Computed values

| compound | space group | case | theory | remark | Marcus electron-capture barrier, q = +1 [eV] | classical h⁺ capture barrier (CCD curve crossing, q_initial = 0) [eV] | Marcus activation energy for hole capture by the defect in charge state 0 [eV] |
|---|---|---|---|---|---|---|---|
| 4H-SiC | P63mc | vanadium (V, which isn't a vacancy) on Si's site next to a vacancy of C, on the hexagonal site of C and the hexagonal site of Si, net spin 2 μB at charge +1 and 1 μB at charge 0 | HISS | the spin is unsure; such barriers missed their lab check, and real ones can be far lower | 0.70 | 0.84 | 0.74 |